[rVV10] triclinic ordered NbW0.5Mo0.5Se4 (space group No. 1), neutral V_Se (site 7 of 8), relative to the pure elements, supercell of 24 atoms: defect formation energy = 2.52 eV